DFT results

According to HSE06, Li$_{2}$MgSiS$_{4}$ (No. 31) has a computed direct gap E$_{g}$^dir of 4.50 eV, a density of 2.00 g/cm³ and an energy relative to the most stable decomposition products of -5 meV atom⁻¹.
According to r²SCAN, Pm3Nb2N6 (I4/mmm) has a ΔE$_{f}$ of -1.51 eV atom⁻¹.
At the r2SCANh level, yttrium disulfide (No. 14) shows a magnetization M of 0.00 μB/atom.
At the r²SCAN level, La$_{3}$MnBi$_{5}$ (No. 193) shows a density of 9.22 g/cm³, an energy relative to the most stable decomposition products of 59 meV atom⁻¹, an atomization energy per atom of 3.76 eV atom⁻¹ and a total density of states (TDOS) at E$_{F}$ of 0.39 per eV per atom.